Computed values

AsH₃/CoSi₂(111), clean surface, Si-Co-Si trilayer termination, undissociated, 0.91 molecules/nm²
functional: rev-vdW-DF2
shortest As_ads–Co_surf bond distance: 2.31 Å